## clean W(110), reaction Ta(NtBu)(NMe2)3 → Ta(NtBu)(NMe2)2* + NMe2* (Ta(NtBu)(NMe2)3 = (tert-butylimido)tris(dimethylamido)tantalum) at a full inhibitor layer of aniline (bound by aniline → C6H6N* + ½ H2; 2.0 per nm²), A = 1.48 nm², P = 10 Pa
transition-state theory on r2SCAN+rVV10 results
remark: not checked against measurements; with estimated vibrations
log10 A (s⁻¹), reaction from the adsorbed state, 250 °C: 9.1
log10 k_fwd (k_fwd in s⁻¹, adsorbed reactant) at 250 °C: 4.7

## surface-bound SiBr3Cl on silicon-terminated Mo3Si(110)
rev-vdW-DF2 results
remark: this method missed its lab check
adsorption energy ΔE_ads (exothermic negative): -0.63 eV
formation energy with HCl(g), SiH4(g), HBr(g) and H2(g) as reference species: -3.66 eV

## gaseous GaMeF2⁻, doublet, anion of: difluoro(methyl)gallium
ωB97X-D3(BJ) results
ZPVE: 1.046 eV
lowest harmonic wavenumber ν̃_min: 86 cm-1
max. harmonic vib. freq.: 3127 cm-1

## H3O⁺-assisted hydrolysis of Si(OH)3–N(CH3)2 (a cluster mimicking SiCN) at the Si–N bond in water, associative pathway, 3 additional explicit waters, etchant concentration 1 mol/L
ωB97M-V/SMD//B3LYP-D4 results
remark: this method missed its lab check; the change with temperature is unreliable; ωB97M-V's Si-N barriers are far below those from measured etch rates
maximum Gibbs energy rise from the reactants or any minimum to a later transition state at 80 °C: 30.5 kJ mol⁻¹
log10 of the Eyring rate constant per bond (s⁻¹) at 80 °C and 1 M etchant: 8.4
maximum Gibbs energy rise from the reactants or any minimum to a later transition state at 160 °C: 30.6 kJ mol⁻¹
log10 of the Eyring rate constant per bond (s⁻¹) at 160 °C and 1 M etchant: 9.3

## tetragonal Ta2Si (ditantalum silicide) [I4/mcm, No. 140], Ta self-interstitial (Ta_i), lowest-energy non-dumbbell interstitial found, in an open site
PBEsol + dilute-defect thermodynamics results
remark: not checked against measurements
Arrhenius formation energy at 300 °C at exact stoichiometry: 7.77 eV
effective formation energy at 300 °C with 0.2 at.% excess Si: 8.60 eV
effective formation energy at 300 °C with 0.2 at.% excess Ta: 6.67 eV

## N substitutional at the O site of freestanding single-layer SnO
HSE results
remark: not checked against measurements
formation energy when neutral (from N2 gas and O2 gas): 4.22 eV

## hydroxyl-covered monoclinic HfO2(-111) with OH densities of 2.3 nm⁻² (terminal) and 2.3 nm⁻² (bridging), surface O atom (bonded to Hf, and to Hf of the adsorbate; accepting an H bond from O; level with the adsorbate-free surface's top heavy atom) beside the adsorbed product of the step O-Hf(NMe2)3* + O3 → O-Hf(NMe2)2(NMeCH2-OOOH)* (earlier: Hf(NMe2)4 binds at O-H and loses NMe2 as HNMe2), at a coverage of 0.76/nm²
r2SCAN on r2SCAN+rVV10 geometries results
remark: the product may have lower forms
Bader charge on O in the ground state: -1.25 e
Bader charge on core-ionised O, counting the hole's positive charge: -0.76 e

## reaction MoCp(CO)2(NO)* → Mo(CO)2(NO)* + (Cp)* on Mo(110) precovered with 4.6 H per nm², A = 1.75 nm²
optB88-vdW//rev-vdW-DF2 results
remark: the same calculation in rev-vdW-DF2 missed its lab check on clean surfaces' barriers; DFT didn't follow the whole path
forward activation barrier from the adsorbed reactant: 2.77 eV
energy of the activated complex relative to the reactant in the gas phase: -3.12 eV

## the gas-phase dissociative electron attachment e⁻ + Ir(CO)(NH3) → Ir(CO)⁻ + NH3
CCSD(T)//ωB97X-D3(BJ) results
remark: not checked against measurements; includes a large, rough spin-orbit shift
minimum energy thermochemically required for the reaction at 0 K: 0.34 eV

## H interstitial in amorphous In-Ga-O (In:Ga = 1:5), sample #3, 180 atoms
DD-PBE0 results
remark: a learned potential made the glass; the activation energy is too high, to judge by measurements; the highest saddle's energy is only estimated
macroscopic migration barrier, highest saddle on the easiest long-range path minus deepest-site energy, q = +1: 1.80 eV

## tetragonal CuAl2 (copper dialuminide) [I4/mcm, No. 140], vanadium incorporated on the Al sublattice
PBEsol + defect scattering theory results
remark: not checked against measurements; it's magnetic in only some functionals
Δρ0,avg/c in the dilute limit: 13.9 μΩ cm per at.%

## body-centered cubic niobium, Va_Nb-mediated Mo_Nb diffusion, path: the lowest for long-range travel
RPBE results
remark: a rival form or path lies close; an unconfirmed saddle; the same calculation in PBEsol missed its lab check
ΔP_min, lowest principal value of the transition-state elastic dipole tensor less the orientational average of the ground-state one (P > 0 for expansion): -3.3 eV
middle eigenvalue of ΔP = P_saddle − ⟨P_ground state⟩, with ⟨ ⟩ the average over orientations (positive for lattice expansion): 2.4 eV
largest eigenvalue of ΔPij = Pij(saddle) − ⟨Pij(ground state)⟩ averaged over orientations (positive for lattice expansion): 2.4 eV

## gaseous HfC10H30N6Si in the saturated vapor over solid Hf2(C6H18N4Si)2(NMe2)4 (C6H18N4Si has SMILES CN(C)[Si]([N-2])(N(C)C)N(C)C), 2 formula units per primitive cell of the P21/c molecular crystal
rev-vdW-DF2 results
remark: this method missed its lab check on differences between like compounds; melting and decomposition are ignored; this method overstates metal-organics' vapor pressures, on average over tenfold; this functional's sublimation energies depend on the pseudopotentials
equilibrium mole fraction at the temperature corresponding to a vapor pressure of 1 mmHg: 2.2e-13

## gas-phase dissociative electron attachment e⁻ + Cu(NMe2) → Cu + NMe2⁻
B2GP-PLYP-D3(BJ)//ωB97X-D3(BJ) results
remark: not checked against measurements
minimum energy thermochemically required for the reaction at 0 K: 1.46 eV

## wurtzite-type AlN with gadolinium substituted on 16.7% of the cation sites, (0001) film, -1% biaxial strain, one Al40Gd8N48 SQS
r2SCAN+rVV10 results
average Born effective charge of Al perpendicular to the c axis: 2.59 e
mean BEC of Al along c: 2.70 e
average Born effective charge of Gd perpendicular to the c axis: 3.24 e
mean BEC of Gd along c: 3.40 e
average Born effective charge of N perpendicular to the c axis: -2.70 e
mean BEC of N along c: -2.82 e

## aqueous-phase Si–O bond rupture by OH⁻ in a strained SiO2 model (SiF2-O unit of the SiF2O(SiH2O)2 ring), associative pathway, 3 additional explicit waters, etchant concentration 1 mol/L
LC-ωPBE-D3(BJ)/SMD//B3LYP-D4 results
remark: this method missed its lab check; the change with temperature is unreliable
log10 of the Eyring rate constant per bond (s⁻¹) at 80 °C and 1 M etchant: 6.5